DFT results

| compound | space group | system | method | remark | result |
|---|---|---|---|---|---|
| the aqueous cleavage of the Si-O bond of Si(CH3)2-O in the ring Si(CH3)2O(SiH2O) (a cluster model of a low-k organosilicate) by HF with H3O⁺ | - | 3 further explicit waters, etchant at 1 mol/L, its parts already together, an alternative to the lowest path found, direct path with no adduct | PBE0-D3(BJ)/SMD//B3LYP-D4 | this method missed its lab check | free energy of activation ΔG$_{act}$ (25 °C, max. rise from reactants or any prior minimum) 43.5 kJ mol⁻¹ |
| 4H-carborundum | No. 186 | (As$_{\mathrm{Si}}$ + Cl$_{\mathrm{C}}$) complex, 4H polytype, charge +2, on the Si site with 4 C at 1.89 to 1.90 Å and the C site with 4 Si at 1.89 Å, atom: Cl with 3 Si at 2.23 to 2.28 Å and 1 As at 2.76 Å, part of the defect | r2SCAN ΔSCF | such values missed their lab check, which had only other elements | Cl 2p core-level shift with respect to Cl_C in the +3 charge state -0.89 eV; initial-state contribution to the Cl 2p core-level shift relative to substitutional Cl on the C site in charge state +3 -0.98 eV; core-hole screening contribution to the Cl 2p binding-energy shift with respect to substitutional Cl_C with charge +3 0.09 eV |
| clean NiAl(110) surface | - | ordered monolayer of the phosphonic acid C4H11O3P (R-PO(OH)2 → RPO3H* + ½ H2, R = butyl), 3.46 molecules/nm², 2 per cell | BEEF-vdW on rev-vdW-DF2 geometries | not checked against measurements | energy of reaction per attached molecule starting from the unfunctionalised substrate and the gas (negative if downhill) -2.27 eV; WF of the uncoated surface 4.91 eV |
| the sublimation Zn2(C7H14NS2)4(s) → Zn2(C7H14NS2)4(g) (C7H14NS2 has SMILES CCCCN(CC)C(=S)[S-]) | - | molecular crystal, space group Pbca, 4 formula units per primitive cell, an ordered model of a disordered crystal | PBE0-D4//rev-vdW-DF2 | the same calculation in rev-vdW-DF2 missed its lab check on differences between like compounds | E$_{sub}$ (no ZPE or thermal corrections) 235.3 kJ mol⁻¹; enthalpy of sublimation at 298 K, estimated as the static sublimation energy minus 2RT 230.3 kJ mol⁻¹; change in D4 dispersion energy on sublimation (static, gas minus crystal) 243.6 kJ mol⁻¹ |
| Al$_{2}$O$_{3}$(0001) (α phase, clean surface) | - | surface Al atom (bonded to 3 O, and to Cl of the adsorbate; 0.3 Å above the adsorbate-free surface's top heavy atom) beside intact adsorbed WOCl4, 0.73 nm⁻² coverage | r2SCAN on r2SCAN+rVV10 geometries | partly dissociated, with a bond stretched by over 18%; at best metastable, as a reacted form is lower; a bond of the surface opens | ground-state Bader charge of Al 2.46 e; Bader charge on core-ionised Al, counting the hole's positive charge 2.84 e |
| niobium diboride | No. 191 | Mn$_{\mathrm{Nb}}$ center | r²SCAN | not checked against measurements; the ideal crystal is unstable in this method | dissolution energy of Mn with elemental bulk Mn and Nb as reference states 1.14 eV |
| α-quartz SiO$_{2}$(0001) with 9.7 geminal silanols per nm², after adding 2.8 HCl per nm² | - | one impact of a neutral 25 eV Ar atom, incident along the normal, on a line that passes 1.88 Å from Cl 2.1 Å above the top and 0.48 Å from H 0.6 Å above the top, slab at 0 K | r2SCAN molecular dynamics | not checked against measurements; one trajectory, not a mean | number of the slab's original bonds that stay broken between surviving atoms after relaxing 0.00; post-relaxation number of new bonds between the remaining slab atoms 0.00 |
| N diffusion along the coincidence interface of Ru(0001) with Ti(0001) | - | 16:13 interface supercell, azimuthal rotation 13.9°, misfit strain of 2.2% and 2.2% taken up by Ti | r²SCAN | this method missed its lab check; an idealized interface; the defect probably lies lower away from the interface | interstitial N migration energy along [2-1-10] 0.44 eV; interstitial N migration energy along [01-10] 0.44 eV |